DFT results

- Ga4Al4Te3Se5 in P3m1, Sb_{Se} (site 2 of 5), sublattice concentration 1/20: PBEsol+D3 (remark: doubtful: the moment doesn't fit the electron count, so bands are partly filled on this k-mesh) computed largest energy gap near the Fermi level 0.666 eV, computed gap between the highest occupied and lowest unoccupied levels 0.000 eV